DFT results

* a single F adatom on Rh(100): r2SCAN+rVV10 (remark: the program warned about an electronic state) closest Rh separation at the diffusion saddle point (lowest-barrier hop) 2.15 Å, adatom height at the transition state of the easiest hop, relative to the clean surface's outermost atom 1.40 Å, net Bader charge at the saddle point of the lowest-energy hopping path -0.67 e, magnitude of the adatom's Hirshfeld magnetic moment (spin only) at the easiest hop's transition state 0.00 Bohr magnetons